DFT results

r2SCAN with semicore states run on amorphous In-Ga-Zn oxide (In:Ga:Zn = 2:2:1), O atom (bonded to 3 In and 1 Ga at 1.84 to 2.57 Å), defect-free, quenched sample 1 (remark: such values missed their lab check; a learned potential made the glass) finished: quadrupole coupling C_Q of ¹⁷O = 4.08 MHz
RPBE run on Cu(111)-supported Cu5 cluster, non-reacted adsorption configuration (remark: the same calculation in r2SCAN+rVV10 missed its lab check) finished: energy of the heaped or upright form less the flat-lying form = 0.34 eV